First-principles data

At the r²SCAN level, LiCu2Te2 in Pmma shows a net spin moment of 0.0 Bohr magnetons per atom.
At the r²SCAN level, Lu2BiSc(BO3)4 in P1 shows a net spin moment of 0.0 Bohr magnetons per atom.